{"formula": "ScAl3", "sg": "Pm-3m", "case": "vacancy-mediated migration of Os, occupying the Al lattice site, associated with a missing Al atom", "xc": "r²SCAN", "QTAIM (Bader) net atomic charge of Os at the saddle point [e]": -3.45, "local magnetic moment on Os in the transition state [μB]": 0, "relaxation volume ΔV_rel at the transition state [Å^3]": -0.6, "closest Os-Al contact in the saddle-point configuration [Å]": 2.45, "closest Os-Sc contact in the saddle-point configuration [Å]": 2.86}
{"formula": "amorphous In-Ga-Zn oxide (In:Ga:Zn = 2:3:1)", "case": "Ga atom (bonded to 4 O; 3.56 Å from the defect) at an O vacancy holding one H (charge +1; as H on metal; the missing O was bonded to 3 In; nearest metals In at 2.0 Å, In at 2.1 Å, In at 2.4 Å, Ga at 3.1 Å and Zn at 3.3 Å)", "xc": "LAK on r2SCAN geometries", "remark": "such values missed their lab check; a learned potential made the glass", "C_Q (e²qQ/h) of ⁷¹Ga [MHz]": -17.3}
{"formula": "Ba/W co-substituted Pca2₁ Hf0.5Zr0.5O2 (Ba on 6.25% of cation sites, W on 6.25% of cation sites)", "case": "cell relaxed to zero stress, single Hf14Zr14Ba2W2O64 SQS, all units switched together via the tetragonal structure", "xc": "r²SCAN", "remark": "the same calculation in r2SCAN+rVV10 missed its lab check; the tetragonal structure is distorted; real films switch at far lower fields", "intrinsic coercive field from max. dE/dP along the path, forward switching [MV/cm]": 8.6, "intrinsic switching field from the maximum slope of the energy path, backward [MV/cm]": 20.6}
{"formula": "NiSi2", "sg": "Fm-3m", "case": "cubic fluorite phase, [100] tensile loading, zero lateral and shear stresses", "xc": "r²SCAN", "lateral strain in the [010] direction at 1% elongation [%]": -0.4, "lateral strain in the [010] direction at 2.5% elongation [%]": -1.0, "lateral strain in the [010] direction at 5% elongation [%]": -1.9, "lateral strain in the [010] direction at 7.5% elongation [%]": -2.7, "lateral strain in the [010] direction at 10% elongation [%]": -3.4, "lateral strain in the [010] direction at 12.5% elongation [%]": -4.1}
{"formula": "interstitially incorporated C close to where the SiO2 film meets the 4H-SiC(1-100) substrate", "case": "1.0 Å deep in a-SiO2 from interface 2, coordination 1 C + 3 Si (q = +2), 1 C + 2 Si (q = -2)", "xc": "HSE", "remark": "one site in one model; one charge is only metastable; not converged with the cell's size; its depth differs with its charge; this method missed its lab check; includes rebonding", "fixed-geometry -2 → -1 level above the valence-band edge of 4H-SiC [eV]": 1.83, "structural relaxation energy after vertical charging, q = -2 to q = -1 [eV]": 1.93, "mass-weighted distortion ΔQ (-1/-2) [amu^½ Å]": 10.2}
{"formula": "HfB2", "sg": "P6/mmm", "case": "interstitial Rh (Rh_i) diffusion", "xc": "PBEsol on r2SCAN geometries", "remark": "not checked against measurements; may not be converged with the cell's size", "solution energy at the highest saddle point, relative to bulk Rh [eV]": 11.21}
{"formula": "hydrogen interstitial (H_i) in a-In-W-Zn-O with In:W:Zn = 3:1:2", "case": "averaged over sites", "xc": "DD-PBE0", "remark": "a learned potential made the glass; not checked against measurements; in r2SCAN it would probably ionise first at some sites", "ΔE‡ of the lowest-barrier H hop among metals, defect charge -1 [eV]": 0.90}
{"formula": "baddeleyite-type HfO2", "case": "Pd-on-Hf substitution, charge -3, spin 1/2, about C1 symmetry, nucleus: Hf with 7 O at 1.95 to 2.29 Å, 3.67 Å from the atom with the most spin", "xc": "HSE", "remark": "hardly checked against measurements for such a metal; the isotropic part lacks core polarization", "smallest-magnitude principal value of the ¹⁷⁷Hf hyperfine tensor [MHz]": 3.73, "¹⁷⁷Hf HFC principal value Aii (second largest in magnitude) [MHz]": 4.53, "¹⁷⁷Hf HFC principal value Aii (greatest in magnitude) [MHz]": 5.13}
{"formula": "amorphous InGaZnO4 (cooled at 3 K/ps)", "case": "In atom (bonded to 5 O; 2.19 Å from the defect) at an O vacancy (charge +2; the missing O was bonded to 2 In and 2 Zn; nearest metals Zn at 2.1 Å, In at 2.2 Å, In at 2.3 Å, Zn at 2.5 Å and Ga at 2.7 Å)", "xc": "r²SCAN", "remark": "such values missed their lab check, which had only other elements; a learned potential made the glass; includes a lasting rearrangement of the glass; the sign means little, as η is near 1", "C_Q (e²qQ/h) of ¹¹⁵In [MHz]": -201, "EFG tensor asymmetry": 0.90}
{"formula": "amorphous In-Ga oxide (In:Ga = 1:5)", "case": "Ga atom (neighbours O at 1.85, 1.87, 1.91, 1.97 and 2.09 Å; nearest metal Ga at 2.87 Å), defect-free, quenched sample 3", "xc": "HSE06 ΔSCF on r2SCAN geometries", "remark": "not checked against measurements; a learned potential made the glass", "Ga 2p binding energy relative to the average for gallium in the defect-free film [eV]": -0.10}
{"formula": "F/1H-MoS2 (one F atom, free-standing monolayer, one top-side V_S)", "case": "landing site on approach from below", "xc": "r2SCAN+rVV10", "z coordinate above the sheet's mid-plane [Å]": -2.96, "AIM atomic charge q(F) [e]": -0.62, "magnetic moment on F within the projector augmented-wave sphere [μB]": 0.01, "distance from the guest F to the nearest S atom in the sheet [Å]": 1.65, "largest sheet-atom displacement [Å]": 0.31, "net magnetic moment [μB]": 1}
{"formula": "sapphire (Al2O3)", "case": "Pt-on-Al substitution, charge -2, spin 1/2, about C1 symmetry, nucleus: Pt with 3 O at 2.01 to 2.12 Å, part of the defect and with the most spin", "xc": "HSE", "remark": "transition-metal guests' couplings missed their lab check; this charge is never the stable one; much of the isotropic part may be the PAW potential's error; the orbital term is left out, and may be large", "isotropic hfcc for ¹⁹⁵Pt [MHz]": 286}
{"formula": "AlN", "sg": "P6_3mc", "case": "(10-11) cleavage, wz, cut across an interplanar spacing of 0.39 Å, Al outermost on each side", "xc": "r²SCAN", "decohesion stress at 1.4 Å opening without atomic relaxation [GPa]": 36.4, "decohesion stress at 1.9 Å opening without atomic relaxation [GPa]": 18.4, "decohesion stress at 2.6 Å opening without atomic relaxation [GPa]": 4.28, "decohesion stress at 3.6 Å opening without atomic relaxation [GPa]": 0.99}
{"formula": "H interstitial near the amorphous Y2O3/amorphous SiO2 interface", "case": "host a-Y2O3, depth from interface 1: 3.8 Å, bonded neighbors: 1 O at q = +2, 3 Y at q = -1", "xc": "HSE", "remark": "one site in one model; includes a wider rearrangement of the stack; the H stays a proton, with its electrons on the stack's own atoms; not converged with the cell's size; its depth differs with its charge; this method missed its lab check", "spacing of the (q/q−1) and (q+1/q) charge transition levels, U_eff = ε(q/q−1) − ε(q+1/q), at q = 0 [eV]": -1.78}
{"formula": "europium-doped tetragonal HfO2 (space group P42/nmc) with Eu on 18.8% of its cation sites and compensating vacancies on 4.69% of its O sites", "case": "fully relaxed, single Hf26Eu6O61 SQS", "xc": "HSE", "remark": "not checked against measurements; the tetragonal cell is distorted, and is tetragonal only on average; nearer to cubic than to tetragonal; 4f levels left out", "calculated band-gap energy (counting any defect levels) [eV]": 5.75}
{"formula": "hydroxylated α-cristobalite SiO2(101) (single silanols, 4.9 OH/nm²)", "case": "band of the bend of OH bonded to Si (mixed with the Si-O stretch of OH bonded to Si; motion of the slab's own bonds; the lower in wavenumber of 2 such; 2 modes per cell) at the reacting site after the step O-SiMe3* + AlCl3 → O-AlCl2* + SiMe3Cl (earlier: SiMe3(NMe2) binds at O-H and loses NMe2 as HNMe2), slab model with a cell area of 1.6 nm²", "xc": "GGA-PBEsol", "remark": "not checked against measurements; the product may have lower forms; rough, from few k-points", "per-cell infrared absorption intensity summed over x and y in the surface plane [km/mol]": 86}
{"formula": "AsH3 on clean Si0.5Ge0.5(100)-p(2×2) with buckled dimers", "case": "coverage 0.82 per nm², reacted: split into AsH2 (on Si) and H (on Si), 1 As-H bond opened", "xc": "ωB97M-V//r2SCAN+rVV10", "remark": "the same calculation in r2SCAN+rVV10 missed its lab check; one random arrangement of the alloy; other products may be lower", "reactive adsorption energy relative to the gas-phase molecule (negative = exothermic) [eV]": -1.97}
{"formula": "non-crystalline GeS2", "case": "reaction Ge-S + H2S → Ge-SH + H-S of one molecule with one Ge-S bond, Ge–S site (2.42 Å, chosen for a low product energy), transition state: attacked Ge bonded to 2 S, leaving S to 2 Ge, angle 89° relative to the bond", "xc": "r2SCAN+rVV10", "remark": "a learned potential made the glass; leaves out any barrier to the bond's final parting", "net Bader charge of the germanium atom under attack [e]": 0.88, "Bader charge of the leaving sulfur [e]": -0.65, "q_Bader(S of the molecule) [e]": -0.29, "Bader charge on the transferred H atom [e]": 0.23}
{"formula": "β-Ga2O3", "case": "F-on-O substitution complexed with a Fe-on-Ga substitution, minimum-energy configuration at every charge state", "xc": "DD-r2SCAN", "remark": "the pair may not be bound; not checked against measurements", "relaxation volume in charge state +2 with the Fermi level at the valence band maximum [Å^3]": 0.9, "relaxation volume of the defect with charge +2, electron chemical potential at the CBM [Å^3]": 15.3}
{"formula": "shorted MIM capacitor with a wurtzite Al0.67Sc0.33N(0001) dielectric and Mo(110) electrodes", "case": "8 cation planes thick, ordered alloy with zigzag chains of the rarer cation, bcc Mo strained to fit the film, abrupt single-domain model, with 1/3 N removed for each outermost cation at its top interface, polarized toward the top interface", "xc": "r2SCAN+rVV10", "remark": "not checked against measurements", "out-of-plane zero-field polarization of the structure at the film center, relative to the layered hexagonal phase [μC/cm²]": 107.1, "mid-film electric displacement [μC/cm²]": 107.0, "through-thickness strain in the middle of the film relative to bulk strained to the same in-plane lattice [%]": 0.1, "average out-of-plane polar cation–anion displacement in the bulk [Å]": 0.50}
{"formula": "N on Si's site with added H near the interface of nitrided SiO2 on Si(001)", "case": "7.6 Å deep in Si, measured from interface 1", "xc": "r²SCAN", "remark": "one site in one model; the passivant doesn't stay bonded at the defect; this method missed its lab check", "r(Si-H) at charge 0 [Å]": 1.472, "harmonic Si–H stretching wavenumber in charge state 0 [cm⁻¹]": 2265, "anharmonic Si-H stretch LVM frequency, charge state 0 [cm⁻¹]": 2170, "harmonic vibrational frequency of the Si-D stretch, charge 0 [cm⁻¹]": 1630, "anharmonic Si-deuterium stretching vibrational frequency in the 0 charge state [cm⁻¹]": 1581}
{"formula": "GaF3(01-12) with one added GaF3 unit", "case": "ligand transfer F* + Si(CH3)4 → CH3* + SiF(CH3)3, which hands CH3 to the added Ga atom (originally bonded to 6 F), 2.01 nm² cell", "xc": "ωB97M-V//r2SCAN+rVV10", "remark": "not checked against measurements; a surface atom is also pulled from its site; the product has a lower form", "net reaction energy including product desorption, relative to the separated reactants [eV]": -0.79, "E_des of the gaseous product [eV]": 1.41}
{"formula": "Pca2₁ HfO2 with 12.5% La on cation sites, compensated by vacancies on 3.12% of O sites", "case": "coherent with the (001) plane of the polar phase at 0% biaxial strain, in its own most stable orientation, one SQS supercell (Hf28La4O62)", "xc": "r2SCAN+rVV10", "crystal volume per cation-sublattice site [Å^3]": 34.50, "σin-plane, mean (+ tensile, − compressive) [GPa]": -0.2}
{"formula": "CaF2", "sg": "Fm-3m", "case": "O-on-F substitution, spin state with total moment 1 μB for defect charge 0 and 0 μB for defect charge -1", "xc": "r²SCAN", "remark": "such energies were too low in their lab check", "Eem for electron capture at q = 0 (vertical, if radiative) [eV]": 2.99, "E_opt (vertical), electron photoionization to the conduction band from charge -1 [eV]": 6.80, "vertical emission energy for radiative capture of a hole by the defect in charge state -1 [eV]": 1.23, "E_abs for hole photoemission to the valence band from q = 0 (vertical) [eV]": 5.04}
{"formula": "amorphous GaZnO_x (Ga/Zn = 1/1)", "case": "Zn atom (bonded to 5 O; 2.71 Å from the defect) at interstitial H (charge -1; as H on metal; nearest metals Ga at 1.6 Å, Ga at 2.5 Å, Zn at 2.7 Å, Ga at 2.8 Å and Zn at 3.0 Å)", "xc": "r²SCAN", "remark": "such values missed their lab check; a learned potential made the glass; usually not the lowest form at this charge; includes a lasting rearrangement of the glass", "C_Q (e²qQ/h) of ⁶⁷Zn [MHz]": 25.6, "EFG tensor asymmetry": 0.21}
{"formula": "reaction Ru(hfac)2(CO)2* → Ru(hfac)(CO)2* + hfac* on Ru(0001) precovered with 3.8 CO per nm²", "case": "1.59 nm² cell, hfac: hexafluoroacetylacetonate", "xc": "harmonic transition-state theory on RPBE//rev-vdW-DF2", "remark": "a lower path may have been missed; DFT didn't follow the whole path; an earlier saddle may be higher; may be too fast, as any rise to the separated fragments isn't counted", "log10 of the reactive uptake coefficient at 300 °C, excluding site blocking by the layer": -25.7}
{"formula": "antipolar orthorhombic (Pbca) ZrO2 with Sr on 6.25% of the cation sites and compensating vacancies on 3.12% of the O sites", "case": "clamped to the polar phase's (001) plane at -2% biaxial strain, in its own lowest orientation, one quasi-random Zr30Sr2O62 cell", "xc": "r²SCAN", "remark": "not checked against measurements", "pseudocubic lattice parameter, shortest axis [Å]": 4.977, "second-longest pseudocubic lattice parameter [Å]": 5.203, "longest pseudocubic lattice parameter [Å]": 5.299}
{"formula": "reaction Pt(CH3)(Cp)* → Pt(Cp)* + CH3* on Pt(111)", "xc": "harmonic transition-state theory on optB88-vdW//rev-vdW-DF2", "remark": "the same calculation in rev-vdW-DF2 missed its lab check on barriers; an adsorbate's ring lies on the surface, and has nearly left its metal", "decadic logarithm of the forward rate coefficient in s⁻¹ at 200 °C": 6.4, "decadic logarithm of the forward rate coefficient in s⁻¹ at 300 °C": 7.5, "decadic logarithm of the forward rate coefficient in s⁻¹ at 400 °C": 8.3}
{"formula": "HfI3 + GeH3I abstraction channel of the gas-phase HfI4 + GeH3 reaction", "xc": "PBE0-D3(BJ)//ωB97X-D3(BJ)", "remark": "the same calculation in ωB97M-V missed its lab check on activation energies; the saddle lies below the separated products; part of the path wasn't followed, so the barrier may be higher; strong spin-orbit coupling is left out", "transition-state enthalpy at 298 K (relative to the separated reactants, doublet path) [kJ/mol]": 37.7}
{"formula": "rutile GeO2", "sg": "P4_2/mnm", "case": "interstitial Pd (Pd_i) diffusion, path: the lowest for long-range travel along one line, charge 0", "xc": "r²SCAN", "remark": "a rival form or path lies close; not checked against measurements", "minimum eigenvalue of ΔPij = Pij(saddle) − ⟨Pij(ground state)⟩, averaged over orientations, P being the elastic dipole tensor (positive for expansion) [eV]": -7.3, "intermediate principal value of the saddle-point elastic dipole tensor relative to the orientation-averaged ground state (positive = expansive) [eV]": 2.2, "highest principal value of the activation elastic dipole tensor (saddle point minus orientation-averaged ground state, positive for expansion) [eV]": 5.5}
{"formula": "4H-SiC", "case": "F-on-C substitution complexed with a Sc-on-Si substitution, minimum-energy configuration at every charge state", "xc": "DD-r2SCAN", "remark": "not checked against measurements", "relaxation volume in charge state +1 with the Fermi level at the valence band maximum [Å^3]": 11.2, "relaxation volume of the defect with charge +1, electron chemical potential at the CBM [Å^3]": 11.6, "linear strain dependence of the formation energy under in-plane biaxial tension on (001), defect charge +1, Fermi level pinned at the valence band edge [meV/%]": -324, "strain sensitivity of the defect formation energy under [100] uniaxial tensile stress, signed minimum over orientations (q = +1, Fermi level at VBM) [meV/%]": -143, "formation energy change per unit tensile strain under [100] uniaxial stress, highest value over orientations, q = +1, EF at the valence band maximum [meV/%]": -101}
{"formula": "a single Nb adatom at an A step (with a square microfacet) of Re(0001)", "xc": "RPBE", "adsorption energy difference between the foot of the step and the terrace (step minus terrace, negative if the step is favored) [eV]": -0.997}